Calculated properties

r²SCAN on HSE06 geometries gives Mg_In in bixbyite indium oxide (charge +1, spin 1, on the In site with 6 O at a mean 2.19 Å, about C1 symmetry, nucleus: In with 6 O at 2.13 to 2.20 Å, 2.2 Å from the atom with the most spin) (remark: a lower, rearranged state exists) a quadrupole coupling eQVzz/h of ¹¹⁵In of -89.3 MHz and a net spin on the atom (in its Voronoi cell) of -0.009 electrons.